Mo substituting for one Ni atom at a depth of 1.4 Å in Al-terminated NiAl(100) | rev-vdW-DF2 | perpendicular height of molybdenum measured from the outermost atoms of the clean surface: -1.15 angstrom | Mo off-centering distance: 0.21 angstrom | nearest Mo–Al separation: 2.50 angstrom | nearest Mo–Ni separation: 2.93 angstrom | Bader charge on Mo: -2.17 e | maximum host-atom displacement: 0.17 angstrom
hydrogenated amorphous silicon, with 10% H (modelled as H12Si108), reaction Si-Si + H2S → Si-SH + H-Si of one molecule with one Si-Si bond, at one 2.41 Å bond picked as typical, with the attacked Si bonded to 4 Si, and the leaving Si to 4 Si at angles of 90°, 107° and 118° to the bond, with the molecule beside it, before it reacts | r²SCAN+rVV10 (remark: a learned potential made the glass) | Bader charge on the attacked Si atom: -0.01 e | atoms-in-molecules (AIM) net charge of the leaving silicon: 0.00 e | net Bader charge on the reacting molecule's S: -0.07 e | transferred-H Bader charge: 0.01 e
tantalum boride (TaB2) (P6/mmm, no. 191), interstitial gallium diffusion | r²SCAN | magnetic moment of Ga at the transition state: 0 μ_B | relaxation volume ΔV_rel at the transition state: 25.5 Å3 | minimum Ga-B distance at the transition state: 2.03 angstrom | minimum Ga-Ta distance at the transition state: 2.50 angstrom
a-In-Ga-O (cation ratio In:Ga = 2:1), O atom (bonded to 3 In and 1 Ga; 2.86 Å from the defect) at an O vacancy (charge 0; the missing O was bonded to 2 In and 2 Ga; nearest metals Ga at 1.6 Å, In at 2.1 Å, Ga at 2.2 Å, In at 2.4 Å and Ga at 3.4 Å) | r²SCAN (remark: not checked against measurements; a learned potential made the glass; the structure isn't a minimum in HSE06; with the core hole its sign may differ) | O 1s BE shift (initial state only) vs. mean O BE of the defect-free film: 0.38 eV | initial-state O 1s core-level binding energy shift relative to the same atom in the defect-free structure: 0.06 eV
Zr (P63/mmc), in tension along [2-1-10], other stresses relaxed | RPBE (remark: the same calculation in r2SCAN missed its lab check) | tensile σ_ideal (first true-stress peak): 3.18 GPa
amorphous In-Ga-Zn-O (In:Ga:Zn = 5:1:6), O atom (bonded to 3 In and 1 Zn; 3.84 Å from the defect) at interstitial H (charge -1; as a hydroxyl; nearest metals Zn at 2.4 Å, Zn at 2.4 Å, Zn at 2.4 Å, Ga at 2.6 Å and In at 2.7 Å) | r²SCAN (remark: not checked against measurements; a learned potential made the glass; it may ionize in a larger cell; metals trap two of the electrons, and in HSE06 such forms are almost never as stable as charge +1; includes a lasting rearrangement of the glass; without the cell's charged background, about 0.2 eV higher per unit of positive charge; with the core hole its sign may differ) | O 1s BE shift (initial state only) vs. mean O BE of the defect-free film: 0.04 eV | initial-state O 1s core-level binding energy shift relative to the same atom in the defect-free structure: -0.11 eV
zinc-blende GaP (F-43m), Cd on Ga's site, charge -1, atom: P with 3 Ga at 2.32 Å and 1 Cd at 2.49 Å, 2.5 Å from the defect | PBEsol ΔSCF on r²SCAN geometries (remark: such values missed their lab check, which had only other elements; one k-point can split like atoms by about 0.3 eV) | P 2p core-level binding energy shift from the defect-free crystal: -0.65 eV
polar orthorhombic (Pca21) Hf0.5Zr0.5O2 with Sr on 3.12% of the cation sites and compensating vacancies on 1.56% of the O sites, (001) film at +2% biaxial strain, one quasi-random Zr16Hf15SrO63 cell, uniform polarization reversal with oxygen crossing the cation planes, through Pbcm | r²SCAN (remark: not checked against measurements) | ferroelectric switching barrier: 168.7 meV per formula unit | energy offset of the reversed-polarization state from the starting state, without dopant migration: 1.0 meV per formula unit | c-axis spontaneous polarization, half the polarization change on switching: 70.4 μC cm⁻²